Calculated properties

We ran r²SCAN on CuZrO3 (No. 7) and found that its formation enthalpy is -2.52 eV atom⁻¹.

When VNi3P3 (No. 62) is calculated with r2SCAN+rVV10, the formation enthalpy is -0.57 eV atom⁻¹.

When MnFeAl10 (No. 149) is calculated with r²SCAN, the formation enthalpy is -0.08 eV atom⁻¹.

We ran r2SCAN+rVV10 on Ag2Hg3Se4 (No. 215) and found that its formation enthalpy is -0.12 eV atom⁻¹.

We ran r²SCAN on Sc2Au4ZnAl (No. 164) and found that its formation enthalpy is -0.71 eV atom⁻¹.

When LiSrCuSnSe4 (No. 82) is calculated with r2SCAN+rVV10, the formation enthalpy is -1.05 eV atom⁻¹.

We ran r²SCAN on Y2CuHfO6 (No. 11) and found that its formation enthalpy is -3.18 eV atom⁻¹.

We ran r²SCAN on HfTaOs4Al2 (P4/mmm) and found that its formation enthalpy is -0.62 eV atom⁻¹.

We ran r2SCAN+rVV10 on Bi4B18SeS17 (P-3m1) and found that its formation enthalpy is -0.40 eV atom⁻¹.

When SrLa2MnO6 (No. 11) is calculated with r2SCAN+U, the formation enthalpy is -3.12 eV atom⁻¹.

When NiAl3Ge3 (No. 164) is calculated with r²SCAN, the formation enthalpy is -0.19 eV atom⁻¹.

We ran r²SCAN on Sr2VO4F (No. 15) and found that its formation enthalpy is -3.33 eV atom⁻¹.

We ran r2SCAN+U on Ni2WO5 (No. 2) and found that its formation enthalpy is -1.64 eV atom⁻¹.

We ran r2SCAN+rVV10 on Ca3CdSe4 (No. 221) and found that its formation enthalpy is -1.90 eV atom⁻¹.

When PdSi6 (Pmm2) is calculated with r²SCAN, the formation enthalpy is -0.11 eV atom⁻¹.

We ran r²SCAN on Cu2Be2GeO5 (No. 9) and found that its formation enthalpy is -1.82 eV atom⁻¹.

We ran r2SCAN+rVV10 on Fe2ScSbS5 (No. 11) and found that its formation enthalpy is -0.88 eV atom⁻¹.

We ran r²SCAN on MgSc2SiN4 (P21/m) and found that its formation enthalpy is -1.47 eV atom⁻¹.

We ran r²SCAN on Mn3BSb (No. 221) and found that its formation enthalpy is -0.10 eV atom⁻¹.

When TiSe5 (No. 63) is calculated with rev-vdW-DF2, the formation enthalpy is -0.58 eV atom⁻¹.

We ran r²SCAN on NbAuSn2 (No. 152) and found that its formation enthalpy is -0.15 eV atom⁻¹.

We ran HSEsol on double perovskite Cs2CuSbCl6 and found that its formation enthalpy is -1.40 eV atom⁻¹.

We ran r²SCAN on Na12Li3Nb4O16 (No. 217) and found that its formation enthalpy is -2.08 eV atom⁻¹.

We ran r2SCAN+U+rVV10 on YNiO(PO4) (No. 14) and found that its formation enthalpy is -2.70 eV atom⁻¹.

We ran r²SCAN on La2FeTiAsN3 (No. 129) and found that its formation enthalpy is -1.49 eV atom⁻¹.

When Ga5Ge2 (No. 5) is calculated with r²SCAN, the formation enthalpy is 0.02 eV atom⁻¹.

We ran r²SCAN on Mg4Hf3VN8 (No. 166) and found that its formation enthalpy is -1.50 eV atom⁻¹.

We ran r²SCAN on Ba3Sn3Bi4 (No. 6) and found that its formation enthalpy is -0.56 eV atom⁻¹.

We ran r2SCAN+rVV10 on TiP2 (No. 129) and found that its formation enthalpy is -0.87 eV atom⁻¹.

When Mg3MoN4 (No. 12) is calculated with r²SCAN, the formation enthalpy is -0.76 eV atom⁻¹.

When CaSbF (No. 59) (spin-restricted) is calculated with r²SCAN, the formation enthalpy is -2.39 eV atom⁻¹.

When NaCrP2S6 (No. 43) is calculated with r²SCAN, the formation enthalpy is -0.73 eV atom⁻¹.